DFT results

| crystal | space group | system | functional | remark | result |
|---|---|---|---|---|---|
| ordered Mg0.5Zn0.5Te | No. 33 | (010) face, 8.9 Å thin film | HSE | - | calculated E_gap 3.24 eV |
| Ti3Au4 | No. 139 | - | r²SCAN | - | a-axis length 3.371 angstrom; lattice parameter c 20.75 angstrom |
| Ba2Pd4SnSb3 | No. 115 | Va(Ba)^{×}, cell size N_atoms = 30 | HSE | - | density of states within about 0.4 eV of the Fermi energy 0.438 states/eV per atom |
| TiVC2 | - | (11-20) film, thickness: approx. 7 Å, indexing: ordered cell, substitution: Ta for outermost V | GGA-PBEsol | - | average distance from each atom to its closest neighbor 1.951 angstrom; thickness excluding van der Waals radii 6.207 angstrom; nearest-neighbour distance from a substitution site to the rest of the slab 2.117 angstrom |
| ordered AlAs0.125P0.375Sb0.5 | No. 5 | - | GGA-PBEsol | doubtful | CBM effective mass 0.32 mₑ |
| YZr5N6 | No. 12 | - | r²SCAN | - | shortest interatomic distance d_min 2.266 angstrom |
| Ru4Rh3Ni | No. 187 | Fe(Rh) (next to 6 Rh and 6 Ru), doped with 16.7% iron | r²SCAN | - | density of states within about 0.4 eV of the Fermi energy 1.168 states/eV per atom |
| ordered Hf1.5Zr0.5Co2Zn | No. 5 | - | WC | doubtful: it includes the strain energy of another functional's geometry | excess enthalpy over a mechanical mixture of Immm Hf2Co2Zn and Immm Zr2Co2Zn 0.681 meV/atom |
| Cs2LiSb | No. 63 | (010) face, 8.7 Å thin film | HISS | - | valence band maximum below the vacuum level 1.67 eV |
| CuBr2 | C2/m | sheet, 3 layers | DFT-LDA | - | energy of cleavage 0.30 J/m2 |
| MgCd2SSe2 | Immm | - | SCAN | - | calculated E_gap 0.60 eV |
| BaIrP | No. 64 | (001) face, 15.4 Å thin film | HSE | - | calculated E_gap 0.00 eV |
| ordered Mo0.5W0.5Pt2Si3 | No. 6 | - | optB86b-vdW | doubtful: it includes the strain energy of another functional's geometry | E_form -0.57 eV per atom |
| Ta6Nb | No. 12 | - | SevenNet-l3i5 (machine-learned potential) | - | cell volume per atom 18.3 Å3/atom |
| Fe5B2 | No. 65 | - | r²SCAN | - | a-axis length 2.899 angstrom; cell parameter along the b axis 16.40 angstrom; lattice parameter c 2.864 angstrom; ρ 7.341 g/cm³; average distance from each atom to its closest neighbor 2.093 angstrom; shortest interatomic distance d_min 1.760 angstrom |
| LiAgAl2S4 | No. 82 | - | PET-OMAD-S+D3(BJ) (machine-learned potential) | - | cell volume per atom 19.4 Å3/atom |
| ordered Hg0.5Zn0.5Te | No. 31 | (100) face, 8.9 Å thin film | mBEEF | - | valence band maximum below the vacuum level 5.44 eV |
| D022 VPt3 | I4/mmm | Pd substituting for Pt (site 1 of 2), 1 in 24 | SevenNet-0 (machine-learned potential) | - | energy of substitution 0.18 eV |
| Li3NbO4 | No. 31 | - | GGA-PBEsol | - | CBM effective mass 3.50 mₑ |
| Au2CuIn | I-4m2 | Hg substituting for In, 1 in 9 | PET-OMat-S (machine-learned potential) | - | energy of substitution 0.68 eV |
| Co4Ni3Ag | No. 10 | Va(Ni)^{×} (next to 2 Ag, 7 Co and 3 Ni), cell size N_atoms = 32 | r²SCAN | - | average outward displacement of the defect's nearest neighbors -0.013 angstrom; largest atomic shift in the host crystal 0.127 angstrom |
| Na4RuH6 | No. 167 | Mn(Ru), 1 out of 4 | r²SCAN | doubtful: the run may have ended in a false, metastable or unconverged electronic or spin state | energy of substitution 1.99 eV |
| PtPd3Al3Ge | No. 146 | Cu(Pd), 1 out of 12 | SevenNet-l3i5 (machine-learned potential) | - | energy of substitution 1.29 eV |
| Zr2TiSn2Se10 | C2/m | neutral Ti-on-Zr antisite, 30-atom cell, from the pure elements | rVV10 | - | energy of formation 0.74 eV |